{"compound": "a-InGaZnO4 at a low density of 4.75 g/cm³", "system": "O atom (bonded to 2 Ga and 1 Zn; 3.89 Å from the defect) at interstitial H (charge +1; as a hydroxyl; nearest metals Ga at 2.4 Å, Ga at 2.6 Å, Zn at 2.7 Å, Zn at 2.9 Å and In at 3.2 Å)", "method": "HSE06 on r2SCAN geometries", "remark": "such values missed their lab check; a learned potential made the glass", "¹⁷O QCC (C_Q) [MHz]": 3.52}